Calculated properties

HSE06 hybrid DFT run on monoclinic arsenic selenide (C2/m), As-site Ti, 4i site, CN = 6 (Se), mean d = 2.68 Å (remark: this charge state isn't settled) finished: shortest Ti–Se separation, defect charge +1 = 2.43 angstrom, Δr(Ti) from the lattice site, q = +1 = 0.05 angstrom, shortest Ti–Se separation, defect charge 0 = 2.60 angstrom, Δr(Ti) from the lattice site, q = 0 = 0.14 angstrom, shortest Ti–Se separation, defect charge -2 = 2.52 angstrom, Δr(Ti) from the lattice site, q = -2 = 0.19 angstrom